Q: What does r²SCAN molecular dynamics give for the recoil ejection of F from the surface of H-terminated Si(111) (one H per surface Si) after addition of 5.2 HF per nm² (outermost F atom with 1 F-Si bond to the surface, 8.741 eV recoil along the outward surface normal, 1.15 nm² cell, 0 K, single trajectory)?
A: The kinetic energy of the fluorine atom's motion normal to the surface at 71.68 fs into the trajectory is 0.80 eV.